First-principles data

With DFT-r2SCAN, we obtain for S-site F (F<sub>S</sub>) (3-fold site) in a sheet of scandium(III) sulfide (substitution level 1/21) a lattice constant a of 3.705 Å, a geometric thickness (center to center of the outermost atoms) of 5.907 Å, a mean dopant–neighbour distance over the 3 closest atoms of 2.236 Å and a relative change in area per atom of -1.551 %.
Calculations on Pt-site Fe (Fe<sub>Pt</sub>) (next to 2 In and 10 Pt) in hexagonal Pt<sub>5</sub>In (space group P-62m) (substitution level 1/30) with DFT-r2SCAN yield a lattice constant a of 4.880 Å, a cell length c of 4.644 Å, a mean dopant–neighbour distance over the 12 closest atoms of 2.799 Å and a relative change in mean atomic volume of -0.151 %.
Calculations on cubic K<sub>4</sub>Ta<sub>3</sub>BiO<sub>12</sub> (space group Im-3m) with DFT-r2SCAN yield a lattice constant a of 8.057 Å.
With DFT-r2SCAN, we obtain for Al-site Si (Si<sub>Al</sub>) (site 3 of 4) in monoclinic ScAlN<sub>2</sub> (space group Pm) (substitution level 1/8) a lattice constant a of 5.818 Å, a unit cell dimension b of 3.308 Å, a cell length c of 10.11 Å, a mean dopant–neighbour distance over the 4 closest atoms of 1.768 Å and a relative change in mean atomic volume of -0.778 %.
Calculations on Cd-site Pb (Pb<sub>Cd</sub>) in cadmium tin phosphide chalcopyrite (substitution level 1/8) with DFT-r2SCAN yield a lattice constant a of 5.996 Å, a cell length c of 11.63 Å, a mean dopant–neighbour distance over the 4 closest atoms of 2.802 Å and a relative change in mean atomic volume of 2.368 %.
With DFT-r2SCAN, we obtain for Li substituting for Mg in CsKMgPb (space group P21/m) (1 in 8) a lattice constant a of 7.111 Å, a unit cell dimension b of 6.662 Å, a cell length c of 7.771 Å, a mean dopant–neighbour distance over the 2 closest atoms of 2.817 Å and a relative change in mean atomic volume of -0.225 %.
Calculations on HfSnGe2O8 (space group Cmmm) with DFT-HSE06 yield a lattice constant a of 6.467 Å, a unit cell dimension b of 6.582 Å, a cell length c of 6.079 Å, a density of 7.322 g/cm³, an average nearest-neighbor distance of 1.923 Å and a separation of the closest pair of atoms of 1.872 Å.
Calculations on O-site N (N<sub>O</sub>) (next to 2 W) in orthorhombic IrWO<sub>5</sub> (space group Amm2) (10% N doping) with DFT-r2SCAN yield a lattice constant a of 3.725 Å, a unit cell dimension b of 3.924 Å, a cell length c of 12.45 Å, a mean dopant–neighbour distance over the 2 closest atoms of 1.848 Å and a relative change in mean atomic volume of -0.016 %.
With DFT-r2SCAN, we obtain for Sn substituting for Ta in Ta2O5 (space group Pmmn) (25% Sn) a lattice constant a of 3.857 Å, a unit cell dimension b of 13.19 Å, a cell length c of 3.880 Å, a mean dopant–neighbour distance over the 6 closest atoms of 2.050 Å and a relative change in mean atomic volume of 2.047 %.
Calculations on GdCo2B2 (space group I4/mmm) with DFT-PBEsol yield a lattice constant a of 3.518 Å, a cell length c of 9.416 Å, a density of 8.459 g/cm³, an average nearest-neighbor distance of 2.160 Å and a separation of the closest pair of atoms of 1.981 Å. Experimentally, it has a = 3.574, c = 9.555 Å (body-centred tetragonal).
With DFT-r2SCAN, we obtain for orthorhombic TiTaIr<sub>2</sub>Co<sub>4</sub> (space group Pmm2) a lattice constant a of 3.662 Å, a unit cell dimension b of 3.697 Å and a cell length c of 7.404 Å.
With DFT-r2SCAN, we obtain for Sn-site Pb (Pb<sub>Sn</sub>) in trigonal Pd<sub>2</sub>AuSnSb (space group P3m1) (substitution level 1/6) a lattice constant a of 4.507 Å, a cell length c of 5.681 Å, a mean dopant–neighbour distance over the 6 closest atoms of 2.815 Å and a relative change in mean atomic volume of 0.767 %.
Calculations on O-site N (N<sub>O</sub>) (site 4 of 5) in rhombohedral MgZn<sub>4</sub>O<sub>5</sub> (space group R3m) (20% N doping) with DFT-r2SCAN yield a lattice constant a of 3.207 Å, a cell length c of 40.09 Å, a mean dopant–neighbour distance over the 4 closest atoms of 2.005 Å and a relative change in mean atomic volume of 0.455 %.
Calculations on CaCu5-type lanthanum pentanickel with DFT-PBEsol yield a lattice constant a of 4.913 Å and a cell length c of 3.921 Å. Experiment gives it a = 5.013, c = 3.986 Å (CaCu5 type, 298 K, X-ray diffraction).
With DFT-r2SCAN, we obtain for B substituting for C in CaFeCoC2 (space group I-4m2) (25% B) a lattice constant a of 3.457 Å, a cell length c of 9.846 Å, a mean dopant–neighbour distance over the 4 closest atoms of 1.956 Å and a relative change in mean atomic volume of 2.356 %.
With r2SCAN+rVV10, we obtain for monoclinic WHfTe<sub>4</sub> (space group Cm) a lattice constant a of 14.61 Å, a unit cell dimension b of 3.582 Å, a cell length c of 6.739 Å, a density of 8.913 g/cm³, an average nearest-neighbor distance of 2.776 Å and a conventional unit cell angle β of 112.7 °.
Calculations on Rh-site Co (Co<sub>Rh</sub>) in tetragonal RhIn<sub>2</sub> (space group P4/mmm) (substitution level 1/8) with DFT-r2SCAN yield a lattice constant a of 4.582 Å, a cell length c of 2.988 Å, a mean dopant–neighbour distance over the 10 closest atoms of 2.749 Å and a relative change in mean atomic volume of -1.085 %.
With DFT-r2SCAN, we obtain for orthorhombic Sr<sub>2</sub>ZnPBi (space group Cmc2<sub>1</sub>) a lattice constant a of 4.437 Å, a unit cell dimension b of 16.46 Å, a cell length c of 7.997 Å, a density of 5.464 g/cm³, an average nearest-neighbor distance of 2.805 Å and a separation of the closest pair of atoms of 2.530 Å.
With DFT-r2SCAN, we obtain for chalcopyrite zinc tin arsenide (space group I-42d) a lattice constant a of 5.872 Å and a cell length c of 11.74 Å. As measured, it has a = 5.851, c = 11.704 Å (chalcopyrite, 298 K).
With DFT-r2SCAN, we obtain for Cd substituting for Ag (site 3 of 3) in AgCu (space group R-3m) (20% Cd) a lattice constant a of 2.795 Å, a cell length c of 65.98 Å, a mean dopant–neighbour distance over the 12 closest atoms of 2.926 Å and a relative change in mean atomic volume of 2.297 %.
With DFT-r2SCAN, we obtain for trigonal Sc<sub>3</sub>GaCN (space group P-3m1) a lattice constant a of 3.245 Å and a cell length c of 19.78 Å.
Calculations on Ge substituting for Ga in SrCuGa2Al (space group I-4m2) (1 in 10) with DFT-r2SCAN yield a lattice constant a of 4.239 Å, a cell length c of 10.95 Å, a mean dopant–neighbour distance over the 5 closest atoms of 2.582 Å and a relative change in mean atomic volume of -0.222 %.
Calculations on Nb-site Au (Au<sub>Nb</sub>) in niobium gallium carbide MAX phase (25% Au doping) with DFT-r2SCAN yield a lattice constant a of 3.215 Å, a cell length c of 13.19 Å, a mean dopant–neighbour distance over the 3 closest atoms of 2.477 Å and a relative change in mean atomic volume of 2.092 %.
With DFT-r2SCAN, we obtain for Ga7P4As2Sb (space group Cm) a lattice constant a of 6.865 Å, a unit cell dimension b of 3.968 Å and a cell length c of 22.83 Å.
With DFT-HSE06, we obtain for Si-site Mo (Mo<sub>Si</sub>) in monoclinic lutetium pyrosilicate (space group C2/m) (substitution level 1/6) a lattice constant a of 6.734 Å, a unit cell dimension b of 8.951 Å, a cell length c of 4.848 Å, a mean dopant–neighbour distance over the 4 closest atoms of 1.891 Å and a relative change in mean atomic volume of 2.993 %.
With DFT-r2SCAN, we obtain for Cu-site Pd (Pd<sub>Cu</sub>) in rhombohedral Sc<sub>4</sub>Rh<sub>2</sub>AuCu (space group R-3m) (substitution level 1/4) a lattice constant a of 4.617 Å, a cell length c of 22.67 Å, a mean dopant–neighbour distance over the 8 closest atoms of 2.819 Å and a relative change in mean atomic volume of 0.341 %.
With DFT-r2SCAN, we obtain for Ga-site Sn (Sn<sub>Ga</sub>) (next to 2 As and 2 P) in orthorhombic Ga<sub>3</sub>PAs<sub>2</sub> (space group C222) (4.17% Sn doping) a lattice constant a of 5.626 Å, a unit cell dimension b of 16.88 Å, a cell length c of 5.632 Å, a mean dopant–neighbour distance over the 4 closest atoms of 2.579 Å and a relative change in mean atomic volume of 1.900 %.
With DFT-r2SCAN, we obtain for Rh-site Ge (Ge<sub>Rh</sub>) in tetragonal VRh (space group P4/mmm) (substitution level 1/16) a lattice constant a of 2.695 Å, a cell length c of 3.690 Å, a mean dopant–neighbour distance over the 12 closest atoms of 2.698 Å and a relative change in mean atomic volume of 0.045 %.
Calculations on tetragonal Al<sub>6</sub>PAs<sub>5</sub> (space group P-4m2) with DFT-PBEsol yield a lattice constant a of 3.991 Å and a cell length c of 16.89 Å.
With DFT-r2SCAN, we obtain for K2TaRuO6 (space group Fm-3m) (remark: not the ground state) a lattice constant a of 7.888 Å.
Calculations on tetragonal CaCuBi (space group P4/nmm) with DFT-r2SCAN yield a lattice constant a of 4.579 Å and a cell length c of 6.976 Å.
With r2SCAN+rVV10, we obtain for Sb-site vanadium in rhombohedral SnSb<sub>2</sub>Te<sub>4</sub> (space group R-3m) (substitution level 1/8) a lattice constant a of 4.304 Å, a cell length c of 41.53 Å, a mean dopant–neighbour distance over the 6 closest atoms of 2.874 Å and a relative change in mean atomic volume of -2.611 %.